Computed values

1. MgHgZn2Se4 (I-42m), interstitial O: the study of a defect (r2SCAN+rVV10, against HSE06's band edges) defect formation energy at mid-gap under the most favorable growth conditions 2.59 eV, formation energy of the interstitial with the Fermi level at midgap, referenced to the pure element -0.58 eV
2. MgNi3P2 (C2/m, No. 12): r2SCAN elongation of the Wulff shape 1.04, flatness of the equilibrium crystal shape 1.02, proportion of the equilibrium particle surface occupied by the dominant facet type 41 %, area-weighted mean surface energy from the Wulff construction 1.246 J/m², E_form (5 nm NP) -0.483 eV/atom, ECS sphericity 0.92
3. BaY2PtO5 (P4/mbm): HSE06 calculated VBM–CBM gap 4.06 eV
4. GeIn2Se4 (C2/m, No. 12), bromine-on-selenium substitution: a hydrogen-like model (on r2SCAN+rVV10's band mass) (remark: a hydrogen-like estimate) donor ionisation energy E_C − E_D calculated with HSE06 0.00 eV, deepest defect level from the nearest band edge (HSE06) 0.00 eV
5. AlCo3Mn2 (Cmmm, No. 65): r2SCAN maximum local moment m_max 2.95 μB, J_s 1.38 T, absolute DOS spin polarization at E_F 66 %, energy gain of the FM state over the most stable alternative spin configuration 50 meV per magnetic atom
6. double perovskite CoLa2O6Pt: r2SCAN+U mean atomic volume 12.6 Å3/atom
7. Ba2SnS4 (P21/c): r2SCAN optical dielectric constant calculated with r2SCAN 4.86
8. BiNbO4 (I4_1/a, No. 88), (001) face: r2SCAN+rVV10 E_vac − E_VBM (semilocal DFT) 7.33 eV, E_vac − E_CBM (semilocal DFT) 4.17 eV
9. YMo6Se8 (R-3), (11-20) surface: r2SCAN surface formation energy 0.44 J/m²
10. ScSe3Tl3 (P2_1/m, No. 11): r2SCAN mean atomic volume 30.1 Å3/atom
11. Pb8Zr5Ti3O24 (Pm): HSE06 calculated VBM–CBM gap 3.62 eV
12. CuK2P (Cmcm, No. 63), (110) face: r2SCAN surface formation energy 0.41 J/m²